Calculated properties

Formula, Space group, System, Method, Remark, Result
Mg4Au3Sb, I4/mmm, -, HSE, -, C33 101.2 GPa; C44 30.82 GPa; Hill-averaged Poisson ratio 0.327; polycrystalline P-wave velocity 3.519 km/s; S-wave velocity of the polycrystalline material 1.786 km/s; θ_D from elastic constants 222.5 K
intermetallic RhCoRu2Ni2, Cm, 16 GPa, HSE, doubtful: the cell isn't fully relaxed, net spin moment 1.00 Bohr magnetons per atom